Calculated properties

compound; case; functional; remark; result
Si(100)-(2×1) slab fully F-capped at the dimers, one F per dimer atom; "etch step F2(g) → F (on a further Si and a further Si) + F (on the site's own Si), with the surface's Si-Si parted (the first reaction of F2 near the Si-Ge back bond of (*Ge)2SiF2; once the site has reacted with 1 F2; Ge in place of three of the site's Si neighbours), 1.18 nm² cell"; HSE06-D3(BJ)//r²SCAN+rVV10; not checked against measurements; "adsorption energy before reaction (negative if bound) -0.04 eV; reaction energy (from the separated reactants to the product) -5.81 eV"
amorphous Al2O3 with 7.2 OH per nm²; reaction WF6 → WF5* + F*, 1.11 nm² cell; r²SCAN+rVV10; "one patch of a glass that a learned potential made; other bonds change too; the slab has a lower form"; "length of the new W-O bond in the product 1.76 Å; length of the new F-Al bond in the product 1.85 Å"